Calculated properties

Compound & System & Functional & Remark & Result \\
\hline
vapor-phase oxidative addition (OA) step Mo(C6H6)(CO)2 + Si2H6 → Mo(C6H6)(SiH3)2(CO)2 & - & ωB97X-D3(BJ) & the path may end in a higher isomer of the product & 298 K reaction entropy at 1 bar -174.9 J/(mol K); change in zero-point energy on reaction 10.4 kJ mol⁻¹ \\
Br-doped γ-InSe (space group R3m), 6.25% Br on the Se sublattice, 1.1×10²¹ cm⁻³ & bulk layered crystal, ordered array of neutral dopants, site bonded to 3 In in the upper half of its layer (along z), undoped r2SCAN+rVV10 lattice, site symmetry 3m, no SOC & r²SCAN on r²SCAN+rVV10 geometries & not checked against measurements; another form is close in energy, and other methods may prefer it; its carriers are neither clearly free nor bound & M_tot per dopant 0.88 μ_B; Br magnetic moment 0.04 μ_B; spin moment on the atoms adjacent to Br 0.16 μ_B \\
gas-phase ligand exchange between RuCl4 and Al(C2H5)3 to form Ru(C2H5)Cl3 and Al(C2H5)2Cl & - & PW6B95-D3(BJ)//ωB97X-D3(BJ) (ωB97X-V for some structures) & not checked against measurements; a ground state's spin is unsure; part of the path wasn't followed, so the barrier may be higher & ΔH‡(298 K) from separated reactants on the singlet surface -41.3 kJ mol⁻¹ \\
thermal (plasma-free) ALD of Ru on Ru(10-11), Ru(dmbd)(CO)3 + O2 chemistry & doses: 10 Pa for 2 s then 100 Pa for 10 s, with 5 s purges, dmbd: 2,3-dimethylbutadiene & a mean-field microkinetic model on r²SCAN+rVV10//rev-vdW-DF2 (worse than guessing on published processes) & this model missed its lab check; the precursor already loosens a ligand as it lands; the model has no sink for the precursor's carbon, so any that stays limits growth; saturation is unsure, as dense layers rebuild the surface & ALD window lower temperature limit, 50–400 °C scan 250 °C \\